Calculated properties

A C atom (bonded to O, and to Ni of the surface) of intact adsorbed CO on NiSi(010) (clean surface, Pnma indexing, b = shortest axis) (coverage 0.89 per nm²) was studied in RPBE ΔSCF on r2SCAN+rVV10 geometries (remark: not checked against measurements; the thin slab distorts; the surface is metastable, as it has a lower form), where its core-level C 1s binding-energy shift (relative to C bonded to O in gaseous CO, after adding the adsorbate-free surface's work function) equals -5.56 eV.

The (P_C–N_C) defect complex in 4H-silicon carbide [P6_3mc, no. 186] (4H polytype, charge +1, spin 1/2, on the hexagonal site of C and the hexagonal site of C, about C1 symmetry, nucleus: Si with 2 C at 1.85 Å, 1 N at 1.88 Å and 1 P at 2.20 Å, with the most spin) was studied in PBEsol on HSE06 geometries (remark: sensitive to the k-mesh), where its net spin on the atom (in its Voronoi cell) equals 0.183 electrons.

Within RPBE, WRh3 [P63/mmc] (remark: not checked against measurements) is found to have a product ρλ of resistivity and mean free path (constant mean free path, along a) of 11.8 ×10⁻¹⁶ Ω m², a product ρλ of resistivity and mean free path (constant mean free path, along c) of 8.53 ×10⁻¹⁶ Ω m² and a product ρλ of resistivity and mean free path (constant mean free path, averaged over directions) of 10.4 ×10⁻¹⁶ Ω m².

Within r2SCAN with semicore states, a Ga atom (bonded to 4 O at 1.81 to 1.92 Å) in amorphous InGaZnO4 (defect-free, quenched sample 2) (remark: such values missed their lab check; a learned potential made the glass) is found to have a quadrupole coupling C_Q of ⁷¹Ga of -18.0 MHz.

An ordered monolayer of the carboxylic acid C11H5F17O2 (R-COOH → RCOO* + H*, R = 1H,1H,2H,2H-perfluorodecyl, H* on a surface anion) on bare anatase TiO2(101) (3.45 molecules per nm², 2 per cell) was studied in rev-vdW-DF2 (remark: this kind of calculation missed its lab check; such changes were mostly too negative), where its change in work function on coating (the step in the vacuum level, with no band bending) equals 0.53 eV.

An O atom (bonded to 3 In and 1 Zn; 3.52 Å from the defect) at interstitial H (charge -1; as H on metal; nearest metals In at 1.8 Å, Zn at 1.8 Å, In at 3.0 Å, Zn at 3.1 Å and Zn at 3.2 Å) in amorphous In-Ga-Zn oxide (In:Ga:Zn = 2:1:2) was studied in DFT (r2SCAN) (remark: not checked against measurements; a learned potential made the glass; usually not the lowest form at this charge; without the cell's charged background, about 0.2 eV higher per unit of positive charge; with the core hole its sign may differ), where its initial-state O 1s binding-energy shift (relative to its element's mean in the defect-free film) equals -0.39 eV and its initial-state O 1s binding-energy shift (relative to the same atom without the defect) equals 0.02 eV.

gaseous SnH3(iPr) was studied in PBE0-D3(BJ), where its dipole moment equals 1.02 D, its HOMO energy equals -7.46 eV, its theoretical HOMO-LUMO gap equals 7.19 eV, its zero-point energy equals 296.5 kJ/mol, its standard entropy at 298 K equals 353 J/(mol K) and its harmonic wavenumber of the strongest infrared band equals 1921 cm-1.

Within rev-vdW-DF2, the Ir adatom on O-precovered Ir(111) (5.8 O/nm²) (1.03 nm² cell) is found to have a shortest bond from adsorbate Ir to surface Ir of 2.53 Å.

aqueous Si-N acid hydrolysis of Si(OH)3-NH2 (SiN cluster model) with H3O⁺ (3 further explicit waters, etchant at 1 mol/L, associative path) was studied in ωB97M-V/SMD//B3LYP-D4 (remark: this method missed its lab check; the change with temperature is unreliable; ωB97M-V's Si-N barriers are far below those from measured etch rates), where its Gibbs energy barrier at 80 °C (largest rise from the reactants or any minimum reached first) equals 29.7 kJ/mol, its log10 of the Eyring rate per bond in s⁻¹ (80 °C, 1 mol/L of etchant) equals 8.5, its Gibbs energy barrier at 160 °C (largest rise from the reactants or any minimum reached first) equals 45.2 kJ/mol and its log10 of the Eyring rate per bond in s⁻¹ (160 °C, 1 mol/L of etchant) equals 7.5.

SiCl(OH)2(g) dissociating to SiCl(OH)(g) and OH(g) was studied in CCSD(T)//ωB97X-D3(BJ) (remark: not checked against measurements), where its bond dissociation energy at 0 K equals 3.42 eV.

Within PBE0-D3(BJ)//ωB97X-D3(BJ), the gas-phase EI fragmentation pathway PH2F + e⁻ → PHF + H⁺ + 2e⁻ (remark: not checked against measurements) is found to have a thermochemical threshold energy at 0 K of 16.81 eV.

Within DFT (r2SCAN), Cu (copper) [Fm-3m, no. 225] (in uniaxial strain normal to (110), lateral lattice held) (remark: past the first instability in r2SCAN) is found to have a volume change (at 51% tensile strain) of 51.0 %, a volume change (at 54% tensile strain) of 54.0 %, a volume change (at 57% tensile strain) of 57.0 %, a volume change (at 60% tensile strain) of 60.0 % and a volume change (at 63% tensile strain) of 63.0 %.

The band of the C-C stretch of CH bonded to two C and Ru (the 2nd highest in wavenumber of 4 such; one mode per cell) at the reacting site after the step aniline → NHPh* + H* (aniline dissociates at a bond to H) on clean (0001) surface of ruthenium (1.0 nm² cell) was studied in rev-vdW-DF2 (remark: the product may have lower forms), where its mean length of the stretching bonds equals 1.448 Å.

the reaction Mo((CH3)3CN)2(N(CH3)2)2* → Mo((CH3)3CN)2(CH3NCH2)(N(CH3)2)* + H* on Mo(110) precovered with 3.4 N(CH3)2 per nm² (1.75 nm² cell) was studied in harmonic transition-state theory on r2SCAN+rVV10//rev-vdW-DF2 (remark: the same calculation in rev-vdW-DF2 missed its lab check on clean surfaces' barriers; the layer rearranges into a higher form than its reference, and a lower one may exist; may be too fast, as any rise to the separated fragments isn't counted), where its log10 of the forward rate constant in s⁻¹ (200 °C) equals 0.9, its log10 of the forward rate constant in s⁻¹ (300 °C) equals 1.6, its log10 of the forward rate constant in s⁻¹ (400 °C) equals 2.1 and its log10 of the reaction probability per collision from the gas (300 °C, if the layer doesn't block it) equals -11.9.

Within ωB97M-V//r2SCAN+rVV10, HCl adsorbed on bare In0.5Ga0.5As(110) (coverage 0.69 per nm², reacted: split into Cl (on In) and H (on As), 1 Cl-H bond opened) (remark: the same calculation in r2SCAN+rVV10 missed its lab check; the alloy is an ordered stand-in; other products may be lower) is found to have a reactive adsorption energy from the gas (negative if exothermic) of -1.17 eV.

The etch step (*N)2(*NH)SnF + H2O(g) → (*N)2SnF(OH)···*NH2 (H2O adding across the Sn-N back bond (to *NH); Sn in place of the reacting Si atom) on (0001) face of beta-Si3N4 carrying 6.0 NH2 and 6.0 NH groups per square nanometer (1.50 nm² cell) was studied in r2SCAN+rVV10, where its change in the cell's outward dipole (with the products adsorbed, from the surface before the step) equals -0.01 e Å.

The (H_i–N_O) defect complex in baddeleyite-type hafnia (on the O site with 4 Hf neighbours at a mean 2.20 Å, net spin 1 μB at charge -1 and 0 μB at charge -2, in a metastable form at charge -1) was studied in DFT (r2SCAN) (remark: one charge is never the lowest (negative U); the pair isn't bound at some charges; such barriers missed their lab check, and real ones can be far lower), where its classical capture barrier from the configuration-coordinate curves (electron capture at charge -1) equals 0.05 eV and its Marcus capture barrier (electron capture at charge -1) equals 0.08 eV.

Within hybrid DFT (HSE06), a Si dangling bond (backed by two Si and one O) near the interface of SiO2 on Si(001) (model 3) (0.7 Å into the Si from interface 2, total charge 0, reaction: Si• + H2O → Si-OH + H) (remark: one path at one site in one model; the released atom ends up bonded, not free; an end point may not be fully relaxed; more than one step, with one saddle converged; not checked against measurements) is found to have an energy of the transition state relative to the neutral dangling bond alone and H2O in the gas of 1.14 eV.

Within optB88-vdW, C54 titanium disilicide [Fddd, no. 70] is found to have a change in relaxed volume from rev-vdW-DF2's of 1.5 %.

Within scalar-relativistic CCSD(T), the B + Au system (two neutral atoms in free space) (lowest electronic state found, relative to the separate atoms) (remark: not checked against measurements) is found to have an interaction energy (0.5 Å apart) of 632.7 eV, an interaction energy (0.6 Å apart) of 361.9 eV, an interaction energy (0.7 Å apart) of 212.1 eV, an interaction energy (0.8 Å apart) of 123.3 eV, an interaction energy (0.9 Å apart) of 72.11 eV and an interaction energy (1 Å apart) of 42.19 eV.

Within HSE06 on r2SCAN geometries, heavily doped Si (Fd-3m) with Ga substituting for 1.85% of the host atoms (9.2×10²⁰ cm⁻³) (periodic array of neutral dopants, at the undoped r2SCAN lattice, no spin-orbit coupling) (remark: not checked against measurements) is found to have a shift on doping of the lowest level into which the valence band edge splits of -0.606 eV, a spectral weight of the lowest level into which the valence band edge splits of 10 %, a shift on doping of the second-lowest level into which the valence band edge splits of 0.212 eV and a spectral weight of the second-lowest level into which the valence band edge splits of 89 %.

An O atom (bonded to 2 In and 1 Ga at 1.81 to 2.16 Å) in amorphous oxide with a metal composition of In:Ga:Zn = 2:1:1 (defect-free, quenched sample 6) was studied in LAK on r2SCAN geometries (remark: such values missed their lab check; a learned potential made the glass), where its quadrupole coupling C_Q of ¹⁷O equals 2.77 MHz.

Within transition-state theory on PBE0-D3(BJ), the gas-phase reaction InMe2(O2CH) → InHMe2 + CO2 (remark: not checked against measurements) is found to have a log10 of the high-pressure rate constant in s⁻¹ (200 °C) of -2.2, a log10 of the high-pressure rate constant in s⁻¹ (300 °C) of 0.6 and a log10 of the high-pressure rate constant in s⁻¹ (400 °C) of 2.5.

Within DFT (PBEsol), Ta [Im-3m] (in tension along [221], other stresses relaxed) is found to have a true tensile stress (at 1% tensile strain) of 1.98 GPa, a true tensile stress (at 2.5% tensile strain) of 4.76 GPa, a true tensile stress (at 5% tensile strain) of 8.92 GPa, a true tensile stress (at 7.5% tensile strain) of 11.4 GPa, a true tensile stress (at 10% tensile strain) of 13.1 GPa and a true tensile stress (at 12.5% tensile strain) of 15.4 GPa.